Computed values

crystal & case & functional & remark & result \\
\hline
the aqueous cleavage of the Si-O bond of SiF3-OAs(OH)2 (a cluster model of arsenic-doped oxide) by water (helped by H3PO4) & 3 further explicit waters, etchant at 1 mol/L, associative path & PBE0-D3(BJ)/SMD//B3LYP-D4 & this method missed its lab check & reactant-complex free energy at 25 °C, referenced to the free reactants 16.8 kJ/mol; relative Gibbs energy of TS1 (Si-O formation, 25 °C, separated reactants taken as zero) 24.3 kJ/mol; relative free energy ΔG of the adduct IM1 at 25 °C (separated reactants taken as zero) 12.9 kJ/mol; relative free energy of the second transition structure (H transfer) at 25 °C, with the sum of the isolated reactants set to zero 29.0 kJ/mol; free energy of intermediate 2 (an adduct) with respect to the isolated reactants at 25 °C 7.9 kJ/mol; Gibbs free energy of TS3 (H transfer) relative to the separated reactants at 25 °C 26.0 kJ/mol \\
Si nitride Si-N bond cleavage by OH⁻ (SiF$_3$-N(SiH$_3$)$_2$ cluster, aqueous phase) & 3 further explicit waters, etchant at 1 mol/L, associative path & ωB97M-V/C-PCM//B3LYP-D4 & this method missed its lab check & reactant-complex free energy at 25 °C, referenced to the free reactants 42.4 kJ/mol; relative free energy ΔG of the adduct IM1 at 25 °C (separated reactants taken as zero) -83.5 kJ/mol; G$_{rel}$(TS2) at 25 °C (Si–O bond making, isolated reactants = 0) -47.3 kJ/mol; free energy of intermediate 2 (an adduct) with respect to the isolated reactants at 25 °C -51.7 kJ/mol; Gibbs free energy of the third transition state (Si–N cleavage with 2 H transfers) relative to the separated reactants at 25 °C 1.4 kJ/mol; ΔG$_{PC}$ relative to isolated reactants (T = 25 °C) -101.3 kJ/mol \\
SiF-Si + OH⁻ reaction in water (Si-Si dimer bond cleavage, H-capped nine-atom Si(100) cage model of silicon) & 3 further explicit waters, etchant at 1 mol/L, associative path & ωB97M-V/C-PCM//B3LYP-D4 & this method missed its lab check & reactant-complex free energy at 25 °C, referenced to the free reactants 40.0 kJ/mol; G$_{rel}$ of the Si–O bond-forming, H-transfer transition state TS1 (25 °C, zero at separated reactants) 36.8 kJ/mol; relative free energy ΔG of the adduct IM1 at 25 °C (separated reactants taken as zero) -33.5 kJ/mol; Gibbs free energy of TS2 (Si–Si bond cleavage) relative to the separated reactants at 25 °C -28.1 kJ/mol; ΔG(separated reactants → Int2) at 25 °C, with the bond cleaved and a new substituent on the central atom -41.5 kJ/mol; Gibbs free energy of TS3 (H transfer) relative to the separated reactants at 25 °C -28.4 kJ/mol \\
the aqueous cleavage of the Si-N bond of Si(NH2)2(OH)-NH2 (a cluster model of silicon nitride) by H3PO4 & 3 further explicit waters, etchant at 1 mol/L, associative path & LC-ωPBE-D3(BJ)/SMD//B3LYP-D4 & this method missed its lab check & reactant-complex free energy at 25 °C, referenced to the free reactants -16.4 kJ/mol; G$_{rel}$ of the Si–O bond-forming, H-transfer transition state TS1 (25 °C, zero at separated reactants) 1.6 kJ/mol; relative free energy ΔG of the adduct IM1 at 25 °C (separated reactants taken as zero) -80.6 kJ/mol; free energy of intermediate 2 (an adduct) with respect to the isolated reactants at 25 °C -81.0 kJ/mol; ΔG(isolated reactants → transition state 2) for cleavage of the Si–N bond at 25 °C -32.6 kJ/mol; ΔG$_{PC}$ relative to isolated reactants (T = 25 °C) -81.5 kJ/mol \\
the aqueous cleavage of the Ge-O bond of GeCl2(OH)-OGeH3 (a cluster model of GeO2) by acid hydrolysis with H3O⁺ & 3 further explicit waters, etchant at 1 mol/L, associative path & ωB97M-V/SMD//B3LYP-D4 & this method missed its lab check & reactant-complex free energy at 25 °C, referenced to the free reactants 31.5 kJ/mol; relative Gibbs energy of TS1 (Ge-O formation, 25 °C, separated reactants taken as zero) 50.7 kJ/mol; relative free energy ΔG of the adduct IM1 at 25 °C (separated reactants taken as zero) 50.6 kJ/mol; free energy of intermediate 2 (an adduct) with respect to the isolated reactants at 25 °C 45.7 kJ/mol; Gibbs energy ΔG at 25 °C of the third intermediate (an adduct) referenced to infinitely separated reactants 41.3 kJ/mol; ΔG(isolated reactants → Ge–O cleavage TS4) at 25 °C 57.9 kJ/mol \\
the aqueous cleavage of the Sn-O bond of Sn(OH)3-OSn(OH)2CH3 (a cluster model of a tin-oxo resist) by H2O2 (keeping its O-O bond) & 3 further explicit waters, etchant at 1 mol/L, a path on which the metal first binds the new group & ωB97M-V/SMD//B3LYP-D4 & this method missed its lab check; includes the metal's uptake of water; the metal may hold too few waters; forms with a further bridge, which can be much lower, were left out & reactant-complex free energy at 25 °C, referenced to the free reactants -38.3 kJ/mol; relative Gibbs energy of TS1 (Sn-O formation, 25 °C, separated reactants taken as zero) -5.7 kJ/mol; Gibbs free energy of the first intermediate (bond intact, new non-water ligand on the metal) relative to the separated reactants at 25 °C -38.3 kJ/mol; Gibbs free energy of TS2 (2 H transfers) relative to the separated reactants at 25 °C -23.1 kJ/mol; relative free energy of the bond-intact second intermediate bearing a new non-aqua ligand on the metal (25 °C, sum of isolated reactants set to zero) -32.6 kJ/mol; ΔG$_{PC}$ relative to isolated reactants (T = 25 °C) 16.0 kJ/mol \\
acid-hydrolytic rupture of the Si–N linkage of Si(NH$_2$)$_2$F-NHSiH$_3$ (a molecular model of silicon nitride) by H$_3$O⁺ in aqueous media & 4 further explicit waters, etchant at 1 mol/L, associative path & ωB97M-V/C-PCM//B3LYP-D4 & this method missed its lab check & reactant-complex free energy at 25 °C, referenced to the free reactants -10.7 kJ/mol; relative Gibbs energy of TS1 (Si-O formation, 25 °C, separated reactants taken as zero) 13.1 kJ/mol; relative free energy ΔG of the adduct IM1 at 25 °C (separated reactants taken as zero) -17.4 kJ/mol; Gibbs free energy of TS3 (H transfer) relative to the separated reactants at 25 °C -20.0 kJ/mol; Gibbs energy ΔG at 25 °C of the third intermediate (an adduct) referenced to infinitely separated reactants -50.5 kJ/mol; ΔG(isolated reactants → Si–N cleavage TS4) at 25 °C -23.5 kJ/mol \\
aqueous-phase Si–O bond scission via O-attack of NH$_2$OH on the SiO$_2$ model cluster Si(OH)$_2$F-OSi(OH)$_3$ & 3 further explicit waters, etchant at 1 mol/L, associative path & ωB97M-V/SMD//B3LYP-D4 & this method missed its lab check & reactant-complex free energy at 25 °C, referenced to the free reactants 8.2 kJ/mol; relative Gibbs energy of TS1 (Si-O formation, 25 °C, separated reactants taken as zero) 26.4 kJ/mol; relative free energy ΔG of the adduct IM1 at 25 °C (separated reactants taken as zero) 5.8 kJ/mol; free energy of intermediate 2 (an adduct) with respect to the isolated reactants at 25 °C 66.6 kJ/mol; G(TS3, Si-O breaking) − ΣG(isolated reactants) at 25 °C 70.3 kJ/mol; ΔG$_{PC}$ relative to isolated reactants (T = 25 °C) 36.3 kJ/mol \\
Ge–Si oxidation reaction between HO$_2$⁻ and the GeH$_3$–SiH$_3$ molecular cluster model of SiGe in aqueous solution & 3 further explicit waters, etchant at 1 mol/L, multistep oxidation & ωB97M-V/C-PCM//B3LYP-D4 & this method missed its lab check & reactant-complex free energy at 25 °C, referenced to the free reactants 25.9 kJ/mol; relative Gibbs energy of TS1 (Si-O formation, 25 °C, separated reactants taken as zero) 26.9 kJ/mol; Gibbs energy change on forming the intermediate (bond not yet broken) from the isolated reactants at 25 °C 4.3 kJ/mol; Gibbs energy of the second transition state relative to the separated reactants (Ge-O forms, Ge-Si breaks, O-O breaks and H transfer, 25 °C) 35.1 kJ/mol; ΔG$_{PC}$ relative to isolated reactants (T = 25 °C) -423.1 kJ/mol \\
Si nitride Si-N bond cleavage by H$_2$PO$_4$⁻ (SiF$_3$-N(SiH$_3$)$_2$ cluster, aqueous phase) & 3 further explicit waters, etchant at 1 mol/L, associative path & LC-ωPBE-D3(BJ)/SMD//B3LYP-D4 & this method missed its lab check & reactant-complex free energy at 25 °C, referenced to the free reactants 29.5 kJ/mol; relative Gibbs energy of TS1 (Si-O formation, 25 °C, separated reactants taken as zero) 35.3 kJ/mol; relative free energy ΔG of the adduct IM1 at 25 °C (separated reactants taken as zero) 32.7 kJ/mol; relative free energy of the second transition structure (H transfer) at 25 °C, with the sum of the isolated reactants set to zero 30.4 kJ/mol; free energy of intermediate 2 (an adduct) with respect to the isolated reactants at 25 °C -25.5 kJ/mol; Gibbs free energy of TS3 (Si-O bond formation) relative to the separated reactants at 25 °C 9.2 kJ/mol \\
aqueous reaction Sn(OH)$_3$-OSi(OH)$_3$ + HF (Sn–O cleavage, Sn silicate cluster model) & 3 further explicit waters, etchant at 1 mol/L, a path on which the metal first binds the new group & ωB97M-V/SMD//B3LYP-D4 & this method missed its lab check; includes the metal's uptake of water; the metal may hold too few waters; forms with a further bridge, which can be much lower, were left out & reactant-complex free energy at 25 °C, referenced to the free reactants -45.6 kJ/mol; first transition-state Gibbs energy referenced to infinitely separated reactants (tin–fluorine bond formation and 2 hydrogen transfers, 25 °C) -0.1 kJ/mol; intermediate free energy referenced to the free reactants (bond not yet broken, entering group other than water bonded to the metal, 25 °C) -40.9 kJ/mol; ΔG(isolated reactants → transition state 2) for cleavage of the Sn–O bond at 25 °C -21.5 kJ/mol; ΔG$_{PC}$ relative to isolated reactants (T = 25 °C) -51.7 kJ/mol \\
the aqueous cleavage of the Si-N bond of Si(NHSiH3)(NH2)2-NH2 (a cluster model of silicon nitride) by water (helped by H3PO4) & 3 further explicit waters, etchant at 1 mol/L, associative path & PBE0-D3(BJ)/SMD//B3LYP-D4 & this method missed its lab check & reactant-complex free energy at 25 °C, referenced to the free reactants -23.4 kJ/mol; relative Gibbs energy of TS1 (Si-O formation, 25 °C, separated reactants taken as zero) 6.5 kJ/mol; relative free energy ΔG of the adduct IM1 at 25 °C (separated reactants taken as zero) -23.4 kJ/mol; free energy of intermediate 2 (an adduct) with respect to the isolated reactants at 25 °C -66.9 kJ/mol; G(TS3, Si-N breaking) − ΣG(isolated reactants) at 25 °C -37.8 kJ/mol; ΔG$_{PC}$ relative to isolated reactants (T = 25 °C) -81.0 kJ/mol \\
the aqueous cleavage of the Ge-Si bond of Ge(OSiH3)(SiH3)2-SiH3 (a cluster model of SiGe under its native oxide) by HF2⁻ & 3 further explicit waters, etchant at 1 mol/L, associative path & ωB97M-V/SMD//B3LYP-D4 & this method missed its lab check & reactant-complex free energy at 25 °C, referenced to the free reactants 29.4 kJ/mol; first transition-state Gibbs energy referenced to infinitely separated reactants (germanium–fluorine bond formation and 2 hydrogen transfers, 25 °C) 37.5 kJ/mol; Gibbs free energy change for forming the intermediate adduct from the separated reactants at 25 °C 34.5 kJ/mol; Gibbs energy of the second transition state relative to the separated reactants (Ge-F forms, Ge-Si breaks and 2 H transfers, 25 °C) 145.5 kJ/mol; ΔG$_{PC}$ relative to isolated reactants (T = 25 °C) -15.1 kJ/mol \\
neutral aqueous hydrolysis of Sc(OH)$_2$(H$_2$O)–NHSc(OH)$_2$(H$_2$O) (a cluster mimicking ScN) at the Sc–N bond & 3 further explicit waters, in pure water, hydrolysis & r2SCAN-D4/SMD//B3LYP-D4 & this method missed its lab check; includes the metal's uptake of water; the metal may hold too few waters; forms with a further bridge, which can be much lower, were left out & reactant-complex free energy at 25 °C, referenced to the free reactants -68.8 kJ/mol; Gibbs energy of the transition state relative to the separated reactants (Sc-N breaks and H transfer, 25 °C) -24.7 kJ/mol; ΔG$_{PC}$ relative to isolated reactants (T = 25 °C) -115.2 kJ/mol \\
HO$_2$⁻-driven oxidation in aqueous medium of the Ge–Si bond in a cluster mimicking SiGe beneath a native oxide film (Ge(OSiH$_3$)$_2$(SiH$_3$)-SiH$_3$) & 3 further explicit waters, etchant at 1 mol/L, multistep oxidation & LC-ωPBE-D3(BJ)/SMD//B3LYP-D4 & this method missed its lab check & reactant-complex free energy at 25 °C, referenced to the free reactants 18.8 kJ/mol; relative Gibbs energy of TS1 (Si-O formation, 25 °C, separated reactants taken as zero) 25.0 kJ/mol; Gibbs free energy change from the isolated reactants to the first intermediate, in which the bond remains intact, at 25 °C 3.4 kJ/mol; second-intermediate free energy ΔG measured from the separate reactants at 25 °C (bond ruptured, nothing bound in its place) 2.3 kJ/mol; Gibbs energy of the third transition state relative to the separated reactants (Ge-O forms, O-O breaks and H transfer, 25 °C) 47.3 kJ/mol; ΔG$_{PC}$ relative to isolated reactants (T = 25 °C) -453.4 kJ/mol \\
aqueous cleavage of the Si-O bond of Si(OH)3-OB(OH)3⁻ (a cluster model of borosilicate glass) by water & 3 further explicit waters, in pure water, associative path & ωB97M-V/C-PCM//B3LYP-D4 & this method missed its lab check & reactant-complex free energy at 25 °C, referenced to the free reactants -10.4 kJ/mol; relative free energy ΔG of the adduct IM1 at 25 °C (separated reactants taken as zero) 66.9 kJ/mol; Gibbs free energy of TS2 (2 H transfers) relative to the separated reactants at 25 °C 107.7 kJ/mol; free energy of intermediate 2 (an adduct) with respect to the isolated reactants at 25 °C 44.2 kJ/mol; G(TS3, Si-O breaking) − ΣG(isolated reactants) at 25 °C 46.9 kJ/mol; ΔG$_{PC}$ relative to isolated reactants (T = 25 °C) -5.9 kJ/mol \\